{"formula": "product complex of the gas-phase protolysis Cu(hfac)(vtms) + HI → Cu(vtms)I + Hhfac", "case": "singlet; Hhfac: hexafluoroacetylacetone (enol), hfac: hexafluoroacetylacetonate, vtms: vinyltrimethylsilane, SiC5H12", "xc": "PBE0-D3(BJ)//ωB97X-D3(BJ)", "remark": "not checked against measurements", "H − H(separated reactants) at 298 K [kJ/mol]": -41.5}
{"formula": "the reactant complex of the gas-phase ligand exchange Ni(acac)2 + AlI3 → Ni(acac)I + Al(acac)I2", "case": "triplet; acac: acetylacetonate", "xc": "ωB97M-V//ωB97X-D3(BJ)", "remark": "not checked against measurements; a ground state's spin is unsure", "H − H(separated reactants) at 298 K [kJ/mol]": -135.0}
{"formula": "entrance-channel complex of the gas-phase GaF₃ + PH₃ → Ga(PH₂)F₂ + HF protolysis", "case": "singlet", "xc": "ωB97M-V//ωB97X-D3(BJ)", "remark": "not checked against measurements", "H − H(separated reactants) at 298 K [kJ/mol]": -83.8}
{"formula": "gas-phase AlH₂Cl···BH₃ adduct formed prior to ligand exchange to AlH₃ and BH₂Cl", "case": "singlet", "xc": "ωB97M-V//ωB97X-D3(BJ)", "remark": "not checked against measurements", "H − H(separated reactants) at 298 K [kJ/mol]": -156.4}
{"formula": "post-reaction complex for the gas-phase ligand metathesis HfH₃F + SiH₄ → HfH₄ + SiH₃F", "case": "singlet", "xc": "PBE0-D3(BJ)//ωB97X-D3(BJ)", "remark": "not checked against measurements", "H − H(separated reactants) at 298 K [kJ/mol]": 62.8}
{"formula": "reactant complex of the gas-phase ligand exchange Ti(N(CH3)2)2Cl2 + BH3 → TiH(N(CH3)2)2Cl + BH2Cl", "case": "singlet", "xc": "r2SCAN-D4//ωB97X-D3(BJ)", "remark": "not checked against measurements", "H − H(separated reactants) at 298 K [kJ/mol]": -38.3}
{"formula": "entrance-channel complex of the gas-phase Rh(OH)Cl₂ + H₂O → Rh(OH)₂Cl + HCl protolysis", "case": "singlet", "xc": "ωB97M-V//ωB97X-D3(BJ)", "remark": "not checked against measurements; a ground state's spin is unsure", "H − H(separated reactants) at 298 K [kJ/mol]": -96.0}
{"formula": "entrance-channel complex of the gas-phase RuH₂(PF₃)₄ + Cl → RuH(PF₃)₄ + HCl abstraction", "case": "doublet", "xc": "PBE0-D3(BJ)//ωB97X-D3(BJ)", "remark": "not checked against measurements", "H − H(separated reactants) at 298 K [kJ/mol]": -55.8}
{"formula": "post-reaction complex for the gas-phase ligand metathesis RhCl(CO)₂ + Ga(CH₃)₃ → Rh(CH₃)(CO)₂ + Ga(CH₃)₂Cl", "case": "singlet", "xc": "PW6B95-D3(BJ)//ωB97X-D3(BJ)", "remark": "not checked against measurements", "H − H(separated reactants) at 298 K [kJ/mol]": -144.9}
{"formula": "the reactant complex of the gas-phase protolysis Cu(P(CH3)3)(acac) + HCl → Cu(P(CH3)3)Cl + Hacac", "case": "singlet; Hacac: acetylacetone (enol), acac: acetylacetonate", "xc": "PBE0-D3(BJ)//ωB97X-D3(BJ)", "remark": "not checked against measurements", "H − H(separated reactants) at 298 K [kJ/mol]": -67.1}
{"formula": "the reactant complex of the gas-phase protolysis TaF5 + PH3 → Ta(PH2)F4 + HF", "case": "singlet", "xc": "r2SCAN-D4//ωB97X-D3(BJ)", "remark": "not checked against measurements", "H − H(separated reactants) at 298 K [kJ/mol]": -56.5}
{"formula": "the product complex of the gas-phase ligand exchange ReCl5 + SiH3N(CH3)2 → Re(N(CH3)2)Cl4 + SiH3Cl", "case": "triplet", "xc": "r2SCAN-D4//ωB97X-D3(BJ)", "remark": "not checked against measurements; strong spin-orbit coupling is left out", "H − H(separated reactants) at 298 K [kJ/mol]": -115.2}
{"formula": "the reactant complex of the gas-phase protolysis ScBr3 + (CH3)2NNH2 → Sc(CH3N(CH3)NH)Br2 + HBr", "case": "singlet", "xc": "r2SCAN-D4//ωB97X-D3(BJ)", "remark": "not checked against measurements", "H − H(separated reactants) at 298 K [kJ/mol]": -183.1}
{"formula": "complex of Sb(N(CH₃)₂)2(HCOO) with HN(CH₃)₂ formed in the gas-phase protolysis of Sb(N(CH₃)₂)3 by HCOOH", "case": "singlet", "xc": "r2SCAN-D4//ωB97X-D3(BJ)", "remark": "not checked against measurements", "H − H(separated reactants) at 298 K [kJ/mol]": -86.1}
{"formula": "post-reaction complex for the gas-phase ligand metathesis WOF₄ + Al(CH₃)₂Cl → WOClF₃ + Al(CH₃)₂F", "case": "singlet", "xc": "PBE0-D3(BJ)//ωB97X-D3(BJ) (ωB97X-V for some structures)", "remark": "not checked against measurements", "H − H(separated reactants) at 298 K [kJ/mol]": -111.9}
{"formula": "reactant complex of the gas-phase reaction Hf(CH3O)(MeCp)2(CH3) + Si(O)(OSiH3)2 → Hf(OSi(OCH3)(OSiH3)2)(MeCp)2(CH3)", "case": "singlet; second reactant: a molecular model of a silanone, which is an Si=O; surface modeled: silica", "xc": "PW6B95-D3(BJ)//ωB97X-D3(BJ)", "remark": "not checked against measurements", "H − H(separated reactants) at 298 K [kJ/mol]": -198.9}